B2GP-PLYP-D3(BJ)//ωB97X-D3(BJ) run on gas-phase dissociation TiPh(OMe)3 → TiPh(OMe)2 + OCH3 (remark: not checked against measurements) finished: ΔE_diss(0 K) = 4.44 eV
B2GP-PLYP-D3(BJ)//ωB97X-D3(BJ) run on gas-phase dissociation YCp2(SiH3) → YCp(SiH3) + Cp (remark: not checked against measurements) finished: ΔE_diss(0 K) = 4.91 eV
B2GP-PLYP-D3(BJ)//ωB97X-D3(BJ) run on gas-phase dissociation SbCl3(NHMe2) → SbCl3 + HNMe2 (remark: not checked against measurements) finished: ΔE_diss(0 K) = 0.65 eV
r²SCAN-D4//ωB97X-D3(BJ) run on gas-phase dissociation Si(GeH3)(NMe2)3 → Si(GeH3)(NMe2)2 + NMe2 (remark: not checked against measurements) finished: ΔE_diss(0 K) = 3.59 eV
B2GP-PLYP-D3(BJ)//ωB97X-D3(BJ) run on gas-phase dissociation TaCl3(OiPr)2 → TaCl2(OiPr)2 + Cl (remark: not checked against measurements) finished: ΔE_diss(0 K) = 4.33 eV
PBE0-D3(BJ)//ωB97X-D3(BJ) run on vapor-phase elimination of atomic H from PH2(NiPr2) to give PH(NiPr2) (remark: not checked against measurements) finished: ΔE_diss(0 K) = 2.94 eV
ωB97M-V//ωB97X-D3(BJ) run on the gas-phase dissociation Ti(OMe)4(SMe2) → Ti(OMe)4 + Me2S (remark: not checked against measurements) finished: ΔE_diss(0 K) = 0.31 eV
CCSD(T)//ωB97X-D3(BJ) run on gas-phase dissociation BMe2(dmae) → BMe2 + dmae, dmae: 2-dimethylaminoethoxo (remark: not checked against measurements) finished: ΔE_diss(0 K) = 6.10 eV
CCSD(T)//ωB97X-D3(BJ) run on the gas-phase dissociation WCl4(OH) → WCl4 + OH (remark: not checked against measurements) finished: ΔE_diss(0 K) = 3.54 eV
B2GP-PLYP-D3(BJ)//ωB97X-D3(BJ) run on the gas-phase dissociation BMe2(hfac) → BMe2 + hfac, hfac: hexafluoroacetylacetonato (remark: not checked against measurements) finished: ΔE_diss(0 K) = 5.72 eV
B2GP-PLYP-D3(BJ)//ωB97X-D3(BJ) run on the gas-phase dissociation GaCl2(iPr-amd) → GaCl(iPr-amd) + Cl, iPr-amd: N,N'-diisopropylacetamidinato (remark: not checked against measurements) finished: ΔE_diss(0 K) = 4.56 eV
ωB97M-V//ωB97X-D3(BJ) run on gas-phase dissociation MnCp(CO)2(PH3) → MnCp(CO)2 + PH3 (remark: not checked against measurements; the double hybrid and the other functionals disagree; a ground state's spin is unsure) finished: ΔE_diss(0 K) = 1.35 eV
CCSD(T)//ωB97X-D3(BJ) run on the gas-phase dissociation AlMe(acac) → AlMe + acac, acac: acetylacetonato (remark: not checked against measurements) finished: ΔE_diss(0 K) = 4.01 eV
PBE0-D3(BJ)//ωB97X-D3(BJ) run on gas-phase dissociation MnCp(CO)2(N2) → Mn(CO)2(N2) + Cp (remark: not checked against measurements; the double hybrid and the other functionals disagree) finished: ΔE_diss(0 K) = 4.01 eV
PBE0-D3(BJ)//ωB97X-D3(BJ) run on gas-phase dissociation Ru(vtms)(CO)4 → Ru(CO)4 + SiMe3(vinyl), vtms: vinyltrimethylsilane (remark: not checked against measurements) finished: ΔE_diss(0 K) = 1.28 eV
CCSD(T)//ωB97X-D3(BJ) run on vapor-phase elimination of atomic Br from CoBr(CO)3 to give Co(CO)3 (remark: not checked against measurements; some of this molecule's thresholds have a large triples correction; a ground state's spin is unsure; spin-contaminated) finished: ΔE_diss(0 K) = 2.97 eV
CCSD(T)//ωB97X-D3(BJ) run on gas-phase dissociation NiCl2(OMe2) → NiCl2 + Me2O (remark: not checked against measurements) finished: ΔE_diss(0 K) = 1.00 eV
ωB97M-V//ωB97X-D3(BJ) run on gas-phase loss of an F atom from NbF5(py), giving NbF4(py), py: pyridine (remark: not checked against measurements) finished: ΔE_diss(0 K) = 5.35 eV
CCSD(T)//ωB97X-D3(BJ) run on the gas-phase dissociation GeF4(NH3) → GeF4 + NH3 (remark: not checked against measurements) finished: ΔE_diss(0 K) = 0.67 eV
ωB97M-V//ωB97X-D3(BJ) run on gas-phase dissociation P(OH)(OiPr)2 → P(OiPr)2 + OH (remark: not checked against measurements) finished: ΔE_diss(0 K) = 4.49 eV
r²SCAN-D4//ωB97X-D3(BJ) run on the gas-phase dissociation YPhCl2 → YCl2 + Ph (remark: not checked against measurements) finished: ΔE_diss(0 K) = 3.26 eV
PBE0-D3(BJ)//ωB97X-D3(BJ) run on gas-phase dissociation SbMe2Ph → SbMe2 + Ph (remark: not checked against measurements) finished: ΔE_diss(0 K) = 2.88 eV
ωB97M-V//ωB97X-D3(BJ) run on gas-phase dissociation RuH(hfac)(CO)2 → RuH(hfac)(CO) + CO, hfac: hexafluoroacetylacetonato (remark: not checked against measurements; far from the other functionals) finished: ΔE_diss(0 K) = 2.16 eV
CCSD(T)//ωB97X-D3(BJ) run on vapor-phase FeH(CO)3 splitting into neutral FeH(CO)2 and CO fragments (remark: not checked against measurements; some of this molecule's thresholds have a large triples correction; a ground state's spin is unsure) finished: ΔE_diss(0 K) = 1.86 eV
B2GP-PLYP-D3(BJ)//ωB97X-D3(BJ) run on gas-phase dissociation LaCp2Br → LaCp2 + Br (remark: not checked against measurements) finished: ΔE_diss(0 K) = 4.87 eV
B2GP-PLYP-D3(BJ)//ωB97X-D3(BJ) run on gas-phase dissociation SiF3(hmds) → SiF3 + hmds, hmds: bis(trimethylsilyl)amido (remark: not checked against measurements) finished: ΔE_diss(0 K) = 5.41 eV
PBE0-D3(BJ)//ωB97X-D3(BJ) run on the gas-phase dissociation Sc(NH2)(OiPr)2 → Sc(OiPr)2 + NH2 (remark: not checked against measurements) finished: ΔE_diss(0 K) = 4.09 eV
B2GP-PLYP-D3(BJ)//ωB97X-D3(BJ) run on gas-phase dissociation ScCl3(NMe3) → ScCl2(NMe3) + Cl (remark: not checked against measurements) finished: ΔE_diss(0 K) = 5.51 eV
r²SCAN-D4//ωB97X-D3(BJ) run on gas-phase dissociation SbMe2(NEt2) → SbMe2 + NEt2 (remark: not checked against measurements) finished: ΔE_diss(0 K) = 1.92 eV
PBE0-D3(BJ)//ωB97X-D3(BJ) run on gas-phase dissociation Pt(OH)(acac) → Pt(acac) + OH, acac: acetylacetonato (remark: not checked against measurements) finished: ΔE_diss(0 K) = 3.58 eV
PBE0-D3(BJ)//ωB97X-D3(BJ) run on the gas-phase dissociation Co(CO)2(NO)(thf) → Co(CO)(NO)(thf) + CO, thf: tetrahydrofuran (remark: not checked against measurements) finished: ΔE_diss(0 K) = 1.17 eV
ωB97M-V//ωB97X-D3(BJ) run on gas-phase dissociation V(OH)(OEt)3 → V(OH)(OEt)2 + OEt (remark: not checked against measurements; a structure keeps a stray imaginary mode) finished: ΔE_diss(0 K) = 3.30 eV